Task: estimate the r²SCAN with half a core hole result for an O atom (neighbours In at 2.18 Å (which has 6 O), In at 2.21 Å (6 O), In at 2.28 Å (7 O), In at 2.30 Å (6 O)) in amorphous In-Ga oxide (In:Ga = 1:1) (defect-free, quenched sample 4, 1 eV broadening, energy scale calibrated to ZnO's measured peak) (remark: such values missed their lab check; a learned potential made the glass).
Answer: onset of the O K-edge absorption (where the cross-section reaches 0.25 Mb) 531.36 eV, centroid of the O K-edge absorption (over 528 to 548 eV) 537.95 eV, peak energy of the O K-edge absorption (1st of 3 peaks) 533.3 eV, peak energy of the O K-edge absorption (2nd of 3 peaks) 537.8 eV and peak energy of the O K-edge absorption (3rd of 3 peaks) 546.7 eV

Task: estimate the r²SCAN with half a core hole result for an O atom (neighbours Ga at 1.77 Å (which has 4 O), Ga at 1.94 Å (3 O), Ga at 1.95 Å (6 O); 3.23 Å from the defect) at an O vacancy (charge 0; the missing O was bonded to 3 Ga; nearest metals Ga at 1.7 Å, Ga at 1.9 Å, Ga at 3.1 Å, Ga at 3.2 Å and Ga at 3.7 Å) in Ga<sub>2</sub>O<sub>3</sub> in the amorphous state (1 eV broadening, energy scale calibrated to ZnO's measured peak) (remark: such values missed their lab check; a learned potential made the glass; includes a lasting rearrangement of the glass).
Answer: onset of the O K-edge absorption (where the cross-section reaches 0.25 Mb) 532.83 eV, centroid of the O K-edge absorption (over 528 to 548 eV) 539.57 eV, peak energy of the O K-edge absorption (1st of 3 peaks) 535.2 eV, peak energy of the O K-edge absorption (2nd of 3 peaks) 538.7 eV and peak energy of the O K-edge absorption (3rd of 3 peaks) 545.6 eV